crystal	symmetry	functional	result
PdAl$_4$Ge (palladium aluminum germanide)	I4$_1$/amd	r²SCAN	mean Bader basin volume (Pd) 37.0 Å³; mean Bader basin volume (Al) 9.3 Å³; mean Bader basin volume (Ge) 32.8 Å³
CaCo3Pd4O12	Im-3	r2SCAN+U	mean Bader basin volume (Ca) 11.6 Å³; mean Bader basin volume (Co) 9.3 Å³; mean Bader basin volume (Pd) 11.1 Å³; mean Bader basin volume (O) 10.6 Å³
Tl$_2$CaP$_4$O$_{12}$	I-4	r²SCAN	mean Bader basin volume (Tl) 27.1 Å³; mean Bader basin volume (Ca) 12.2 Å³; mean Bader basin volume (P) 3.0 Å³; mean Bader basin volume (O) 15.9 Å³
Na$_3$VO$_2$S$_2$	Pbca	r²SCAN	mean Bader basin volume (Na) 9.3 Å³; mean Bader basin volume (V) 8.7 Å³; mean Bader basin volume (O) 19.1 Å³; mean Bader basin volume (S) 37.9 Å³
Sr$_2$Ca$_4$Sb$_3$F$_2$	I4/mmm	r2SCAN+rVV10	mean Bader basin volume (Sr) 21.7 Å³; mean Bader basin volume (Ca) 14.4 Å³; mean Bader basin volume (Sb) 54.3 Å³; mean Bader basin volume (F) 15.1 Å³
Cu$_6$AlSi (copper aluminum silicide)	P4/mmm	r²SCAN	mean Bader basin volume (Cu) 12.4 Å³; mean Bader basin volume (Al) 7.1 Å³; mean Bader basin volume (Si) 13.3 Å³
RaSr3Zr4O12	Amm2	r²SCAN	mean Bader basin volume (Ra) 24.1 Å³; mean Bader basin volume (Sr) 16.9 Å³; mean Bader basin volume (Zr) 9.9 Å³; mean Bader basin volume (O) 14.3 Å³
TaNbO4	I41md	r²SCAN	mean Bader basin volume (Ta) 9.7 Å³; mean Bader basin volume (Nb) 10.9 Å³; mean Bader basin volume (O) 12.6 Å³
Ce$_2$Ir$_3$Ge$_5$ (cerium iridium germanide)	Ibam	r²SCAN	mean Bader basin volume (Ce) 19.7 Å³; mean Bader basin volume (Ir) 21.9 Å³; mean Bader basin volume (Ge) 16.0 Å³
Ag4MgPd3O8	C2/m	r²SCAN	mean Bader basin volume (Ag) 19.2 Å³; mean Bader basin volume (Mg) 4.7 Å³; mean Bader basin volume (Pd) 11.7 Å³; mean Bader basin volume (O) 11.4 Å³
HoTeI	Pmmn	r2SCAN+rVV10	mean Bader basin volume (Ho) 17.0 Å³; mean Bader basin volume (Te) 45.0 Å³; mean Bader basin volume (I) 49.5 Å³
Sr-Ag-Ga compound SrAg$_6$Ga$_4$	P-6m2	r²SCAN	mean Bader basin volume (Sr) 19.7 Å³; mean Bader basin volume (Ag) 20.4 Å³; mean Bader basin volume (Ga) 17.2 Å³